According to GGA-PBEsol, ZnHgCdS3 (Pmm2, no. 25) has a conduction-band effective mass of 0.08 mₑ.
At the HSE06 level, TiSiO4 (Pnc2, no. 30) shows a conduction-band effective mass of 1.92 mₑ.
At the GGA-PBEsol level, ZnLiCsS2 (C2/c, no. 15) shows a conduction-band effective mass of 0.28 mₑ.
According to GGA-PBEsol, Ca3STe2 (I4/mmm, no. 139) (remark: doubtful) has a conduction-band effective mass of 0.34 mₑ.
According to TASK, MgSiO3 (R32) has a conduction-band effective mass of 0.43 mₑ.
According to r2SCAN+D3(BJ), SnZnF6 (P312, no. 149) has a conduction-band effective mass of 0.50 mₑ.
According to r²SCAN, ZnCdMg2Se3S (Amm2, no. 38) has a conduction-band effective mass of 0.18 mₑ.
According to r2SCAN+rVV10, TiCdTeO6 (P312, no. 149) has a conduction-band effective mass of 0.51 mₑ.
According to GGA-PBEsol, Ga2Sr3O6 (I4/mmm, no. 139) has a conduction-band effective mass of 0.34 mₑ.
According to GGA-PBEsol, B2NP (P3m1) has a conduction-band effective mass of 0.41 mₑ.
According to r²SCAN, Cd4As3P5 (P2, no. 3) has a conduction-band effective mass of 0.27 mₑ.
According to r²SCAN, ZnCd2CaTe4 (R3m, no. 160) has a conduction-band effective mass of 0.14 mₑ.
According to TASK, Ba2Rb2AsSb (P4mm, no. 99) (remark: doubtful) has a conduction-band effective mass of 0.99 mₑ.
According to TM, Al3In2P5 (I-4m2, no. 119) has a conduction-band effective mass of 0.33 mₑ.
According to rVV10, ZrNa2Cl6 (R-3, no. 148) (remark: doubtful) has a conduction-band effective mass of 3.32 mₑ.
At the LDA level, Mg4HgCdS6 (P3m1, no. 156) shows a conduction-band effective mass of 0.20 mₑ.